DFT results

[r²SCAN] NaLiRhCl6 (P-31c): electrons per atom (filled shells, Rh 4d) = 7.4, band centre from the Fermi level (filled shells, Rh 4d) = -2.81 eV, electrons per atom (filled shells, Cl 3p) = 5.4, band centre from the Fermi level (filled shells, Cl 3p) = -2.11 eV
[HSE] W2Te3Se (P-6m2): computed band gap = 0.57 eV